First-principles data

r2SCAN+U predicts that monoclinic CrTiVO6 (space group Pc) has a volume of 10.1 Å³ per atom.
r2SCAN's bands fitted to HSE06's (with spin-orbit coupling) gives tetragonal CuAu3Ga3AlTe8 (space group P-4) a band gap of the bands used, in HSE06 with spin-orbit coupling of 0.63 eV.
r2SCAN+rVV10 predicts that a (120)-oriented tetragonal Ba5PdHf4O14 surface (space group P4/m) has a surface energy of 1.42 J/m².
r2SCAN gives YCu3Sc2S6 (space group P31m) a net magnetic moment of 0.00 μB per atom.
r2SCAN gives a (11-20)-oriented rhombohedral MgPdSn surface (space group R-3m) a work function of 4.19 eV.
r2SCAN+U gives KPb2MgZnV3O12 (space group I41/a) a volume of 13.3 Å³ per atom.
Boltzmann equation in PET-MAD, on a structure that the potential relaxed and DFT didn't gives CaZnMo3O8 (space group P63mc) (temperature: 300) a mean lattice thermal conductivity at 300 K by the Boltzmann equation in a learned potential of 9.72 W/(m K), a lattice thermal conductivity in its best direction at 300 K by the Boltzmann equation in a learned potential of 11.07 W/(m K), a lattice thermal conductivity in its worst direction at 300 K by the Boltzmann equation in a learned potential of 7.02 W/(m K), a ratio of the best direction's lattice thermal conductivity to the worst's at 300 K by the Boltzmann equation in a learned potential of 1.58, a mean lattice thermal conductivity with one isotope of each element at 300 K by the Boltzmann equation in a learned potential of 9.95 W/(m K) and a mean width of the phonons, as a share of their frequency, at 300 K by the Boltzmann equation in a learned potential of 1.20 %.
r2SCAN+rVV10 predicts that orthorhombic NbReS4 (space group Pmma) (temperature: 300) has a lattice thermal conductivity in its best direction at 300 K by the Boltzmann equation in r2SCAN of 92.69 W/(m K), a mean lattice thermal conductivity with one isotope of each element at 300 K by the Boltzmann equation in r2SCAN of 56.57 W/(m K), a share of the heat-carrying phonons' scattering that is by four-phonon collisions at 300 K by the Boltzmann equation in r2SCAN of 3.0 %, a free path beyond which half of the heat is carried at 300 K by the Boltzmann equation in r2SCAN of 172.8 nm, a lattice thermal conductivity along a at 300 K by the Boltzmann equation in r2SCAN of 3.13 W/(m K) and a lattice thermal conductivity along b at 300 K by the Boltzmann equation in r2SCAN of 92.69 W/(m K).
PBEsol gives the (21-30) surface of V2Be3Zn (space group P63/mmc) a surface energy of 2.94 J/m².
PBEsol gives B2 VRu (space group Pm-3m) a bulk modulus of 277 GPa.
r2SCAN predicts that a (11-20)-oriented rhombohedral CuBS2 surface (space group R3c) (remark: perhaps lowered by a distortion) has a surface energy of 0.17 J/m².
AMSET in r2SCAN with spin-orbit coupling gives Lu4C3 (space group I-43d) (temperature: 300, carriers: electrons, doping: 19) a mobility of electrons at 300 K by AMSET of 128 cm²/(V s), a Seebeck coefficient with 10¹⁹ electrons per cm³ at 300 K by AMSET of -221 μV/K and a peak power factor with electrons at 300 K by AMSET of 22.5 μW/(cm K²).
AMSET without the carriers' screening of phonons (r2SCAN's bands fitted to HSE06's, with spin-orbit coupling) predicts that monoclinic Tl2GeTe3 (space group P21/c) (temperature: 600, bands: hse06, carriers: holes, doping: 19) has a mobility of holes at 600 K by AMSET of 29 cm²/(V s), a mobility of holes at 600 K by AMSET along the second-best axis of 23 cm²/(V s), a share of polar phonons in the pure crystal's scattering of holes at 600 K of 96 %, a rate at which polar phonons scatter holes in the pure crystal at 600 K of 126.4 per ps, a mobility with 10¹⁹ holes per cm³ at 600 K by AMSET of 28 cm²/(V s) and a conductivity with 10¹⁹ holes per cm³ at 600 K by AMSET of 44 S/cm.
r2SCAN+rVV10 predicts that a (10-14)-oriented rhombohedral bismuth orthoborate surface (space group R-3c) has a surface energy of 0.31 J/m².
r2SCAN+rVV10, for the best-conducting or the mean polarisation predicts that delta-molybdenum mononitride (space group P63mc) (remark: above a zero of ε1 at 2.13 eV that is too damped to count) has an energy of the lowest plasmon for the best-conducting or the mean polarisation of 13.49 eV.
Boltzmann equation in the hybrid HSE06 gives trigonal Ag2RhIrS4 (space group P-3m1) (temperature: 300) a mean lattice thermal conductivity at 300 K by the Boltzmann equation in HSE06 of 28.31 W/(m K), a lattice thermal conductivity in HSE06 at 300 K in the worst direction of 20.46 W/(m K), a ratio of the lattice thermal conductivity in HSE06 at 300 K in the best direction to that in the worst of 1.6, a mean width of the phonons, as a share of their frequency, in HSE06 at 300 K of 1.4 % and a share of the lattice thermal conductivity that is tunnelling between modes at 300 K by the Boltzmann equation in HSE06 of 0.27 %.
r2SCAN predicts that C40 TaSi2 (space group P6422) has a net magnetic moment of 0.00 μB per atom.
r2SCAN predicts that trigonal Y2ZrN3 (space group P-3m1) has a bulk modulus of 200 GPa.
r2SCAN, from the optical spectrum predicts that rhombohedral Ac4AsS3 (space group R-3m) has a plasma energy of the free electrons of 4.51 eV.
r2SCAN+D4 predicts that the (010) surface plane of stibioclaudetite (SbAsO3) (space group P21/c) has an ionization potential of 6.08 eV.
r2SCAN predicts that cubic CaY7N8 (space group Fm-3m) has a shear modulus of 106 GPa and a Young's modulus of 261 GPa.
r2SCAN gives a (001)-oriented monoclinic K4TaNb3O8F8 surface (space group P2/c) a surface energy of 0.29 J/m².
r2SCAN+rVV10 predicts that cubic CoNi3Be4 (space group Im-3m) has a shear modulus of 143 GPa and a Young's modulus of 349 GPa.
r2SCAN+rVV10 predicts that Sr2Hg2Nb3O10 (space group I4/mmm) has a contrast of the reflectance between polarisations at 633 nm of 12 points.
r2SCAN gives orthorhombic BaSnS3 (space group Pnma) a volume of 24.9 Å³ per atom.
r2SCAN gives a (10-11)-oriented trigonal tungsten triboride surface (space group P-3m1) a work function of 4.67 eV.
r2SCAN predicts that cubic TiPdPb (space group F-43m) (temperature: 300) has a lattice thermal conductivity along c at 300 K by the Boltzmann equation in r2SCAN of 9.07 W/(m K).
r2SCAN+U predicts that cubic Mg3VO4 (space group Pm-3m) (temperature: 300) (remark: without scattering by spins) has a lattice thermal conductivity in its best direction at 300 K by the Boltzmann equation in r2SCAN+U of 44.57 W/(m K), a mean lattice thermal conductivity with one isotope of each element at 300 K by the Boltzmann equation in r2SCAN+U of 46.84 W/(m K), a lattice thermal conductivity along a at 300 K by the Boltzmann equation in r2SCAN+U of 44.57 W/(m K), a lattice thermal conductivity along b at 300 K by the Boltzmann equation in r2SCAN+U of 44.57 W/(m K) and a lattice thermal conductivity along c at 300 K by the Boltzmann equation in r2SCAN+U of 44.57 W/(m K).
HISS predicts that orthorhombic ZnAl2GeN4 (space group Pmn21) has a theoretical band gap by HISS of 5.34 eV and a theoretical excess of the least direct gap over the band gap by HISS of 0.00 eV.
r2SCAN predicts that NaCl-type scandium bismuthide has a volume of 27.1 Å³ per atom.
r2SCAN gives orthorhombic Sr3Ti3O8 (space group Cmmm) a bulk modulus of 167 GPa.
PBEsol gives rhombohedral RuCu2Al4 (space group R-3m) a density of 5.64 g/cm³, an energy above competing phases of 46 meV/atom and a states at Fermi level of 0.27 per eV per atom.